Computed values

| Crystal | System | Functional | Remark | Oxygen K-edge XAS onset (0.25 Mb cross-section threshold) [eV] | Intensity-weighted mean energy of the O K-edge absorption (528–548 eV) [eV] | O K-edge NEXAFS peak position (1st of 2) [eV] | Energy position of oxygen K-edge XANES peak 2 of 2 [eV] |
|---|---|---|---|---|---|---|---|
| amorphous mixed oxide of indium, gallium and zinc in the atomic proportions 4:2:3 | O atom (neighbours Ga at 1.86 Å (which has 4 O), Ga at 1.88 Å (5 O), Zn at 2.04 Å (5 O), Ga at 2.31 Å (5 O)), defect-free, quenched sample 6, 1 eV broadening, energy scale calibrated to ZnO's measured peak | LAK with a full core hole on r²SCAN geometries | such values missed their lab check; a learned potential made the glass | 532.85 | 538.93 | 535.6 | 539.5 |